PBEsol run on cubic intermetallic Fe2RuPb in Fm-3m, #225 finished: crystal density = 12.04 g/cm³, mean NN distance = 2.659 angstrom, lattice parameter along the a axis = 6.142 angstrom, mean bond length between the Pb site and its 8 nearest neighbours = 2.659 angstrom
PBEsol run on hexagonal copper indium aluminum oxide (Cu2InAlO4) in P-6m2, #187, +2% strain applied along the [0001] axis finished: uniaxial tensile stress (negative in compression) = 7.250 GPa
SevenNet-l3i5 (machine-learned potential) run on rhombohedral titanium chromium oxide (TiCrO3) in R32, #155 finished: lowest q = 0 optical phonon frequency ν_opt (minus sign if imaginary) = -81.70 1/cm
PW91 run on trigonal TiSiC2 in P3m1, #156 (remark: doubtful: it includes the strain energy of another functional's geometry) finished: formation enthalpy = -0.21 eV per atom